compound & symmetry & case & theory & remark & result \\
\hline
β-Si3N4(0001) surface with 6.0 NH2 groups and 6.0 NH groups per nm² & - & etch step (*N)2(*NH)Sn(NH2) + HCl(g) → (*N)2(*NH)SnCl + NH3(g) (HCl replacing NH2; Sn in place of the reacting Si atom), 1.50 nm² cell & r2SCAN+rVV10 & - & final-state length of the newly formed Sn–Cl bond 2.36 Å \\
[Ti(C5H7NO4)(OH)2(H2O)] in aqueous solution & - & distorted octahedral, singlet, ligand bound by 1 amine N and 2 carboxyl O; ligand, in any protonation state: L-glutamate & ωB97M-V/SMD//B3LYP-D4 with no outer waters & - & smallest Ti–O_carboxyl WBI 0.53; maximum bond order (Wiberg) between Ti and a coordinated carboxyl O 0.57; Wiberg bond index between Ti and the amine N of the ligand 0.31; smallest Wiberg bond order among the Ti–OH bonds 1.04; largest Ti–hydroxide Wiberg bond order 1.05; Ti–O(water) Wiberg bond order 0.36 \\
alpha-quartz SiO2 & - & arsenic-nitrogen pair (AsSi–NO), charge -1, spin 1/2, about C1 symmetry, nucleus: Si with 4 O at 1.61 to 1.62 Å, 3.14 Å from the atom with the most spin & HSE06 & this charge is never the stable one; the isotropic part lacks core polarization & weakest principal silicon-29 hyperfine coupling -22.8 MHz; middle principal silicon-29 HFC value by magnitude -22.9 MHz; ²⁹Si principal hyperfine coupling constant of largest magnitude -26.9 MHz \\
clean Ru(0001) surface & - & reaction [C6H13S]* + Ru(tmm)(CO)3 → [C6H13S]Ru(tmm)(CO)2* + CO (Ru(tmm)(CO)3 = tricarbonyl(trimethylenemethane)ruthenium) at a full inhibitor layer of hexanethiol (bound by HexSH → C6H13S* + ½ H2; 5.7 per nm²), 1.57 nm² cell & rev-vdW-DF2//r2SCAN+rVV10 & not checked against measurements; a spectator ligand has slipped on or left its metal & reaction energy with the products still adsorbed, referenced to the separated reactants 1.18 eV; overall energy change of reaction from isolated reactants to isolated products 2.50 eV \\
AlN (wurtzite), B content 12.5% of cation sites & - & stress-free, one quasi-random Al42B6N48 cell, uniform polarization reversal through the layered hexagonal structure & PBEsol & not checked against measurements & energy barrier for polarization reversal 268.4 meV per formula unit; energy of the polarization-reversed state with respect to the starting state, for a fixed dopant arrangement 0.1 meV per formula unit \\
β-ZrF4(100) with one added ZrF4 unit & - & reaction Zr* + F* + Sn(acac)2(g) → Zr(acac)* + SnF(acac)(g) at the added Zr atom (originally bonded to 6 F), 1.54 nm² cell & rev-vdW-DF2//r2SCAN+rVV10 & not checked against measurements & reaction energy of the ligand's uptake -0.97 eV \\
organosilica glass (SiCOH) with Si:CH3 = 3:2 (model composition Si27C18O45H54) & - & reaction Si-CH3 + HBr → Si-Br + CH4 of one molecule with one Si-CH3 bond, at one 1.85 Å bond picked as typical, with the attacked Si bonded to 3 O and 1 C, and the leaving C to 3 H and 1 Si at angles of 108°, 112° and 113° to the bond & PBE0-D3(BJ) on r2SCAN+rVV10 geometries & the glass is a bond-switching model & calculated band gap at Γ of the host cell before the molecule is added 7.91 eV; calculated zone-center band gap of the supercell with the intact molecule next to the reaction site 7.66 eV; calculated Γ-point band gap of the product supercell 7.61 eV \\
melt-quenched amorphous InGaZnO4 (quench rate 3 K/ps) & - & 11 non-hydroxyl O atoms (those within 4 Å of the defect) at interstitial H (charge -1; as a hydroxyl; nearest metals Ga at 2.4 Å, In at 2.6 Å, Ga at 2.7 Å, Ga at 2.9 Å and Zn at 3.1 Å) & r2SCAN & not checked against measurements; a learned potential made the glass; metals trap two of the electrons, and in HSE06 such forms are almost never as stable as charge +1; without the cell's charged background, about 0.2 eV higher per unit of positive charge & initial-state contribution to the mean oxygen 1s binding-energy shift from the same atoms in the absence of the defect -0.32 eV \\
additional H atom in a-Pd80Si20 & - & in one cell, at the most stable site, with nearby atoms Pd 1.76, Pd 1.94, Pd 1.96, Pd 2.05, Pd 2.15 Å away & r2SCAN & a learned potential made the glass & H vib. freq. (lowest of 3, fixed host) 255 cm^-1; intermediate of the three vibrational eigenfrequencies of the H atom in a static host 533 cm^-1; frequency of the highest of three localized H vibrations with the host held fixed 932 cm^-1 \\
amorphous oxide of Ga and Zn in the atomic ratio 5:1 & - & Ga atom (bonded to 5 O at 1.89 to 1.94 Å), defect-free, quenched sample 2 & r2SCAN & such values missed their lab check; a learned potential made the glass & C_Q(⁷¹Ga) 14.3 MHz; quadrupolar asymmetry parameter ηQ 0.18 \\
Al at the Ir Σ3 (111)[1-10] symmetric tilt GB (fcc) & - & one solute atom per 0.77 nm² & RPBE & the same calculation in r2SCAN missed its lab check & ΔE_seg for the most stable segregation site, bulk Ir substitutional reference (negative = attractive) -0.14 eV \\
the aqueous cleavage of the Si-O bond of Si(CH3)(OH)2-OSi(OH)3 (a cluster model of a low-k organosilicate) by HF with H3O⁺ & - & 3 further explicit waters, etchant at 1 mol/L, its parts already together, associative path & B3LYP-D4/C-PCM & this method missed its lab check & increase in Gibbs energy at 25 °C across the pair of points setting the barrier in ωB97M-V 48.9 kJ mol⁻¹ \\
Ge + Sn system (two neutral atoms in free space) & - & lowest electronic state found, relative to the separate atoms & scalar-relativistic Hartree-Fock & not checked against measurements & pair potential V(r) at r = 1.3 Å 46.38 eV; pair potential V(r) at r = 1.4 Å 30.63 eV; pair potential V(r) at r = 1.5 Å 20.37 eV; pair potential V(r) at r = 1.6 Å 13.54 eV; pair potential V(r) at r = 1.8 Å 5.786 eV; pair potential V(r) at r = 2 Å 1.694 eV \\
parallel bilayer of MoSi2N4 sliding from AbBcBbA BcCaCcB to AbBcBbA CaAbAaC stacking & - & sites lettered from the bottom, anions in capitals & rev-vdW-DF2 & the same calculation in r2SCAN+rVV10 missed its lab check; sensitive to the choice of valence shells & FK-model width of a shear domain boundary 7.35 nm \\
Pt & Fm-3m, #225 & in shear on (001) along [110], other stresses relaxed & r2SCAN & a lower, probably false magnetic state was set aside; sensitive to the electronic smearing & τ_true(γ = 1.4%) 0.70 GPa; τ_true(γ = 3.5%) 1.71 GPa \\
non-crystalline In–Ga–Zn oxide with [In]:[Ga]:[Zn] = 1:1:4 & - & O atom (bonded to 1 In, 1 Ga and 2 Zn; 3.50 Å from the defect) at interstitial H (charge -1; as a hydroxyl; nearest metals Zn at 2.4 Å, Zn at 2.6 Å, Zn at 2.6 Å, Ga at 2.7 Å and In at 2.7 Å) & LAK on r2SCAN geometries & such values missed their lab check; a learned potential made the glass; the structure isn't a minimum in HSE06; it may ionize in a larger cell; metals trap two of the electrons, and in HSE06 such forms are almost never as stable as charge +1 & NQCC C_Q for ¹⁷O -2.64 MHz \\